DFT results

* α-cristobalite SiO2(101) surface with 4.9 single silanols/nm², etch step (*CH2)Si(CH3)3 + H2O(g) → *CH3 + Si(CH3)3(OH)(g) (H2O breaking the last Si-C back bond), supercell cross-section 1.63 nm²: rev-vdW-DF2//r2SCAN+rVV10 (remark: not checked against measurements) energy change on adsorption of the intact reactant (negative if bound) -0.60 eV, overall reaction energy (isolated reactants to isolated products) -0.72 eV, reaction energy from separated reactants to adsorbed products -1.32 eV, E_des of the gaseous product 0.60 eV